Calculated properties

the reaction intermediate for cleavage of the Hf–O bond in Hf(OH)F<sub>2</sub>-OHf(OH)<sub>3</sub> (HfO<sub>2</sub> cluster model) by HF in aqueous solution (3 further explicit waters, etchant at 1 mol/L, a path on which the metal first binds the new group; at this point: with the bond whole and a new group other than water on the metal) was studied in ωB97M-V/SMD//B3LYP-D4, where its WBI(Hf–O_leaving) equals 0.48, its IAO net charge q(Hf) of the central atom equals 1.85 e and its IAO charge on the leaving O equals -0.82 e.
Within ωB97M-V/SMD//B3LYP-D4, the transition state in the aqueous cleavage of the Hf-O bond of Hf(OH)3-OSi(OH)3 (a cluster model of a silicate of Hf) by acid hydrolysis with H3O⁺ (3 further explicit waters, etchant at 1 mol/L, hydrolysis; at this point: Hf-O breaks) is found to have a WBI(Hf–O_leaving) of 0.14.